Computed values

The etch step (*O)2Si(OH)2 + HF(g) → (*O)2SiF(OH) + H2O(g) (HF replacing OH) on amorphous SiO2 with 4.1 OH per nm² (at a site where one Si atom starts bonded to O at 1.60, O at 1.63, O at 1.64, O at 1.64 Å, 1.45 nm² cell) was studied in transition-state theory on r2SCAN+rVV10 (remark: this method missed its lab check on barriers; one patch of a glass that a learned potential made; one site of one small amorphous model; the surface is metastable, as it has a lower form), where its log10 of the rate of crossing the barrier in s⁻¹ (from the gas at 1 Torr, per free site, 250 °C) equals 0.1, its log10 of the rate of crossing the barrier in s⁻¹ (from the gas at 1 Torr, per free site, 600 °C) equals 1.0, its log10 of the rate constant of crossing the barrier in s⁻¹ (from the adsorbed state, 25 °C) equals -1.4, its log10 of the rate constant of crossing the barrier in s⁻¹ (from the adsorbed state, 250 °C) equals 4.2 and its log10 of the rate constant of crossing the barrier in s⁻¹ (from the adsorbed state, 600 °C) equals 7.2. Within r2SCAN, one additional Cl atom incorporated in an amorphous Ta36Si14N50 matrix (in one cell, at the highest saddle of the easiest endless path, with nearby atoms Si 2.12, N 2.29, Ta 2.45, Ta 2.85, Ta 3.09 Å away) (remark: a learned potential made the glass) is found to have a Bader charge of Cl of -0.76 e, a rough partial volume of Cl of 19.1 Å³, a change in the cell's magnetic moment on adding Cl of 0.64 μB and a largest displacement of a host atom (one of N) of 1.12 Å.